Computed values

Hg₂SiGeS₂ (Pc, no. 7) was studied in PBEsol, where its energy of mixing from HgGeS and HgSiS in the Pmn21 structure equals -3.684 meV/atom.
Within PET-OMat-S (machine-learned potential), Mn₃N₂ (R3̄c, no. 167) (remark: without LO-TO splitting) is found to have a highest zone-center phonon frequency of 576 cm-1.
V_{Sc}⁰ (site 2 of 2) in YScN₂ (Pmmm, no. 47) (24-atom cell) was studied in r²SCAN, where its mean outward shift of the defect site's first shell of neighbours equals 0.149 Å and its largest shift of a host atom equals 0.171 Å.
Within HSE06, the (100) surface plane of RhGa₃ (P4₂/mnm, no. 136) (16.2 Å film) is found to have a work function of 4.58 eV.
Within PBEsol, MgCdZn₂TeSe₃ (Pm, no. 6) is found to have a volume of 26.2 Å³/atom.
Within HSE12s, Al₃Ga₃PAs₂Sb₃ (Cm, no. 8) is found to have a calculated band gap of 0.99 eV.
Within rSCAN, the (112̄0) surface plane of Pb₄GeTe₅ (R3̄m, no. 166) (8.9 Å film) is found to have an ionization energy of 4.92 eV.
Within CAM-B3LYP, α-WO₃ (P4/ncc, no. 130) is found to have a calculated widest gap near the Fermi level of 4.580 eV and a calculated gap between filled and empty levels of 4.580 eV. Experiment gives WO3 (P21/c) a band gap of 2.8 eV (n-type).